First-principles data

- Ta(CH$_3$O)(NH) on N-terminated ε-TaN(10$\bar{1}$1): rev-vdW-DF2 adsorbate Ta–N bond length 2.03 Å, adsorbate N–H bond length 1.03 Å